First-principles data

transition-state theory on rev-vdW-DF2//r2SCAN+rVV10 (no better than guessing on published processes) predicts that the initial uptake of MoOCl4 after the inhibitor butanal (100 Pa; a layer with a one-molecule gap in each cell wherever it stays) on bare TiN(100) versus amorphous SiO2 with 4.1 OH per nm² (at 10 Pa precursor) (remark: this method missed its lab check on sticking probabilities; first steps on ideal surfaces, not a film's selectivity; one patch of a glass that a learned potential made; the limits are for a further step that takes 1 s or no time; the slab has a lower form; this approach missed its lab check on selectivity; uptake on TiN(100) is rough) has a lower limit of log10(uptake rate on TiN(100) / uptake rate on SiO2) at 400 °C of 1.5, a lower limit of log10(uptake rate on TiN(100) / uptake rate on SiO2) at 550 °C of -1.3, an upper end of the estimated range of log10 of the TiN(100)-to-SiO2 uptake rate ratio at 400 °C of 2.9 and an upper end of the estimated range of log10 of the TiN(100)-to-SiO2 uptake rate ratio at 550 °C of 3.2.